First-principles data

Calculations on a complex of an O monovacancy and a Sc substitutional on Hf in baddeleyite-type HfO$_{2}$ (O site with Hf coordination number 4 and average bond distance 2.20 Å, supercell moment 0 μB for charge -1, 1 μB for charge -2) with r2SCAN (remark: the pair isn't bound at some charges; one charge would lose its carrier to a band; this method missed its lab check) yield a transition level above valence band (-1/-2) of 4.70 eV and a transition level below conduction band (-1/-2) of -0.12 eV.

With HSE06, we obtain for a complex of a Si monovacancy and a C antisite on the Si site in zinc-blende SiC (ground-state structure at each charge state q) (remark: the spin is unsure; not checked against measurements) a transition level above valence band (0/-1) of 1.50 eV, a pressure coefficient of the transition level's height above the valence band (0/-1) of -6 meV/GPa and a pressure coefficient of the transition level's depth below the conduction band (0/-1) of 3 meV/GPa.

Calculations on an O monovacancy in theta-Al$_{2}$O$_{3}$ (O site with Al coordination number 3 and average bond distance 1.79 Å, supercell moment 0 μB for charge 0, 1 μB for charge -1) with DD-r²SCAN yield a transition level above valence band (0/-1) of 7.74 eV and a transition level below conduction band (0/-1) of 0.91 eV.